First-principles data

compound  space group  system  theory  remark  change in the relaxed work of separation per S atom (its segregation energy from the crystal to the new surface, negative if it embrittles) [eV]  relative change in the relaxed work of separation (from the pure crystal's) [%]
copper (Cu)  #225  brittle cleavage along a (111) sheet of S solutes occupying Cu lattice sites, S coverage 9.04 atoms nm⁻² or 1 per 2 primitive 1×1 cells, no net cell charge, cleavage through a 2.06 Å interlayer gap  PBEsol on rescaled r²SCAN geometries  the same calculation in r2SCAN missed its lab check  -1.24  -55.1